formula, system, theory, remark, initial-state Zn 1s core-level shift (CLS) from the mean Zn binding energy in the defect-free film [eV], "Zn 1s BE shift (initial state only, same atom, defective minus pristine) [eV]"
amorphous In-Ga-Zn-O (In:Ga:Zn = 1:1:4), "Zn atom (bonded to 3 O; to 4 O without the defect; 2.29 Å from the defect) at an O vacancy (charge +2; the missing O was bonded to 1 Ga and 3 Zn; nearest metals Zn at 1.8 Å, Zn at 2.3 Å, Zn at 2.3 Å, Ga at 2.3 Å and Ga at 3.2 Å)", DFT-r2SCAN, "not checked against measurements; a learned potential made the glass; includes a lasting rearrangement of the glass; without the cell's charged background, about 0.2 eV higher per unit of positive charge; with the core hole its sign may differ", 1.05, 0.84
amorphous In-Ga-Zn-O (In:Ga:Zn = 3:2:1), "Zn atom (bonded to 5 O; 3.88 Å from the defect) at an O vacancy holding one H (charge +1; as H on metal; the missing O was bonded to 3 In and 1 Ga; nearest metals In at 1.9 Å, In at 2.2 Å, In at 2.6 Å, Ga at 2.7 Å and In at 3.8 Å)", DFT-r2SCAN, "not checked against measurements; a learned potential made the glass; without the cell's charged background, about 0.2 eV higher per unit of positive charge; with the core hole its sign may differ", -0.14, -0.07
amorphous In-Ga-Zn oxide (In:Ga:Zn = 5:1:6), "Zn atom (bonded to 5 O; 2.47 Å from the defect) at an O vacancy holding two H (charge +2; as one H on metal and a hydroxyl; the missing O was bonded to 2 In and 1 Ga; nearest metals Ga at 1.7 Å, In at 2.1 Å, Zn at 3.2 Å, In at 3.3 Å and Zn at 3.4 Å)", DFT-r2SCAN, "not checked against measurements; a learned potential made the glass; without the cell's charged background, about 0.2 eV higher per unit of positive charge; with the core hole its sign may differ", 0.12, 0.01
amorphous InGaZnO4 of low density (5.24 g/cm³), "Zn atom (bonded to 4 O; 3.65 Å from the defect) at interstitial H (charge -1; as H on metal; nearest metals Zn at 1.7 Å, Zn at 1.8 Å, Ga at 3.3 Å, In at 3.5 Å and In at 3.6 Å)", DFT-r2SCAN, "not checked against measurements; a learned potential made the glass; usually not the lowest form at this charge; includes a lasting rearrangement of the glass; without the cell's charged background, about 0.2 eV higher per unit of positive charge; with the core hole its sign may differ", 0.35, 0.42
amorphous In-Zn-O with In:Zn = 2:1, "Zn atom (bonded to 4 O; 3.79 Å from the defect) at an O vacancy (charge +2; the missing O was bonded to 4 In; nearest metals In at 2.0 Å, In at 2.1 Å, In at 2.3 Å, In at 2.6 Å and In at 3.4 Å)", DFT-r2SCAN, "not checked against measurements; a learned potential made the glass; without the cell's charged background, about 0.2 eV higher per unit of positive charge; with the core hole its sign may differ", -0.02, 0.19
amorphous In-Ga-Zn-O (In:Ga:Zn = 1:1:2), "Zn atom (bonded to 4 O; 3.63 Å from the defect) at interstitial H (charge -1; as a hydroxyl; nearest metals Ga at 2.5 Å, Zn at 2.8 Å, In at 2.9 Å, Ga at 3.0 Å and Zn at 3.3 Å)", DFT-r2SCAN, "not checked against measurements; a learned potential made the glass; metals trap two of the electrons, and in HSE06 such forms are almost never as stable as charge +1; includes a lasting rearrangement of the glass; without the cell's charged background, about 0.2 eV higher per unit of positive charge; with the core hole its sign may differ", 0.13, 0.17
amorphous In-Ga-Zn oxide (In:Ga:Zn = 5:1:3), "Zn atom (bonded to 4 O; 2.37 Å from the defect) at interstitial H (charge +1; as a hydroxyl; nearest metals Zn at 2.4 Å, In at 2.5 Å, In at 2.8 Å, In at 3.0 Å and In at 3.1 Å)", DFT-r2SCAN, "not checked against measurements; a learned potential made the glass; without the cell's charged background, about 0.2 eV higher per unit of positive charge; with the core hole its sign may differ", -0.27, 0.13
amorphous In-Zn-O with In:Zn = 1:2, "Zn atom (bonded to 4 O; 3.20 Å from the defect) at interstitial H (charge -1; as H on metal; nearest metals Zn at 1.6 Å, In at 1.9 Å, Zn at 2.7 Å, Zn at 2.8 Å and Zn at 2.8 Å)", DFT-r2SCAN, "not checked against measurements; a learned potential made the glass; the structure isn't a minimum in HSE06; usually not the lowest form at this charge; without the cell's charged background, about 0.2 eV higher per unit of positive charge; with the core hole its sign may differ", 0.49, 0.01
amorphous In-Ga-Zn oxide (In:Ga:Zn = 1:3:6), "Zn atom (bonded to 4 O; 3.79 Å from the defect) at an O vacancy (charge 0; the missing O was bonded to 4 Zn; nearest metals Zn at 1.6 Å, Zn at 1.7 Å, Zn at 1.8 Å, Zn at 1.9 Å and Zn at 2.7 Å)", DFT-r2SCAN, not checked against measurements; a learned potential made the glass; with the core hole its sign may differ, 0.09, 0.07
amorphous In-Zn-O with In:Zn = 1:3, "Zn atom (bonded to 4 O; 2.39 Å from the defect) at interstitial H (charge +1; as a hydroxyl; nearest metals Zn at 2.4 Å, Zn at 2.4 Å, Zn at 2.4 Å, In at 2.5 Å and In at 2.7 Å)", DFT-r2SCAN, "not checked against measurements; a learned potential made the glass; without the cell's charged background, about 0.2 eV higher per unit of positive charge; with the core hole its sign may differ", -0.04, 0.13
amorphous In-Ga-Zn-O (In:Ga:Zn = 2:1:2), "Zn atom (bonded to 4 O; 3.60 Å from the defect) at interstitial H (charge +1; as a hydroxyl; nearest metals In at 2.5 Å, Zn at 2.7 Å, In at 2.8 Å, Ga at 2.9 Å and In at 3.1 Å)", DFT-r2SCAN, "not checked against measurements; a learned potential made the glass; without the cell's charged background, about 0.2 eV higher per unit of positive charge; with the core hole its sign may differ", 0.14, 0.04
amorphous In-Ga-Zn oxide (In:Ga:Zn = 3:1:2), "Zn atom (bonded to 4 O; 3.55 Å from the defect) at interstitial H (charge +1; as a hydroxyl; nearest metals In at 2.6 Å, In at 2.7 Å, In at 2.8 Å, Ga at 2.8 Å and In at 2.9 Å)", DFT-r2SCAN, "not checked against measurements; a learned potential made the glass; without the cell's charged background, about 0.2 eV higher per unit of positive charge; with the core hole its sign may differ", 0.26, 0.04